First-principles data

Compound & Space group & Functional & Calculated band gap E$_{g}$ [eV] \\
\hline
rhombohedral LaLuSbTe & R3m & HSE06 & 0.00 \\
orthorhombic BiInO$_{7}$Y$_{2}$ & Ama2 & DD-r²SCANH+SOC & 3.56 \\